[r2SCAN] TlSrPOS3 [Pnma]: net magnetic moment μ = 0.00 Bohr magnetons per atom
[r2SCAN] KNa2B3O6 [Cc]: net magnetic moment μ = 0.00 Bohr magnetons per atom
[PBEsol] Mg2PdH2 [I4/mmm]: net magnetic moment μ = 0.00 Bohr magnetons per atom
[r2SCAN] BaBi4Sb3 [Pm-3m] (remark: the magnetic order is undecided): net magnetic moment μ = 0.12 Bohr magnetons per atom
[r2SCAN] Ni2HgIn9 [P6/mmm]: net magnetic moment μ = 0.00 Bohr magnetons per atom
[PBE] NaSnSbS3 [P3m1]: net magnetic moment μ = 0.00 Bohr magnetons per atom
[r2SCAN] KHgSnF6 [P-1]: net magnetic moment μ = 0.00 Bohr magnetons per atom
[r2SCAN+rVV10] zircon-type lutetium orthovanadate: net magnetic moment μ = 0.00 Bohr magnetons per atom
[vdW-DF-cx] Y2InTe6 [I4/mmm]: net magnetic moment μ = 0.00 Bohr magnetons per atom
[PBEsol] perovskite-type rubidium niobate [Amm2]: net magnetic moment μ = 0.00 Bohr magnetons per atom
[r2SCAN] BaMn2BiSb [Cmcm]: net magnetic moment μ = 0.00 Bohr magnetons per atom
[r2SCAN] V3Fe5H [P4/mmm]: net magnetic moment μ = 1.21 Bohr magnetons per atom
[r2SCAN] CsInCl2F2 [P4/mmm]: net magnetic moment μ = 0.00 Bohr magnetons per atom
[r2SCAN+rVV10] MoPo2Se2 [P-6m2]: net magnetic moment μ = 0.00 Bohr magnetons per atom
[r2SCAN] scheelite-type CaMoO4 [I41/a]: net magnetic moment μ = 0.00 Bohr magnetons per atom
[r2SCAN+rVV10] CsNaF2 [Fm-3m]: net magnetic moment μ = 0.00 Bohr magnetons per atom
[r2SCAN] BaHg(SCN)4 [I-4]: net magnetic moment μ = 0.00 Bohr magnetons per atom
[r2SCAN] NaLiTeO4 [Pmc21]: net magnetic moment μ = 0.00 Bohr magnetons per atom
[r2SCAN] Lu2Mg2Ru [I4/mmm]: net magnetic moment μ = 0.00 Bohr magnetons per atom
[r2SCAN+rVV10] In2(CH3)4(B12H12) [C2/m]: net magnetic moment μ = 0.00 Bohr magnetons per atom
[optB86b-vdW] BaPtTe2 [Cmcm]: net magnetic moment μ = 0.00 Bohr magnetons per atom
[r2SCAN+D4] Th2AsO5F [P-1]: net magnetic moment μ = 0.00 Bohr magnetons per atom
[r2SCAN+rVV10] bismuth bromide [C2/m]: net magnetic moment μ = 0.00 Bohr magnetons per atom
[r2SCAN] calcium carbonate [R3m]: net magnetic moment μ = 0.00 Bohr magnetons per atom